Calculated properties

orthorhombic InAgNi (Cmcm); r2SCAN; reflectance (450 nm): 49 %; reflectance (550 nm): 48 %; reflectance (633 nm): 48 %; reflectance (650 nm): 49 %
Cs2LiInSb2 (Ibam); r2SCAN+rVV10; electrons per atom (filled shells, Cs 5p): 5.9; band centre from the valence band top (filled shells, Cs 5p): -9.68 eV; electrons per atom (filled shells, In 5s): 1.1; band centre from the valence band top (filled shells, In 5s): -5.56 eV; electrons per atom (filled shells, In 5p): 1.9; electrons per atom (filled shells, Sb 5s): 1.6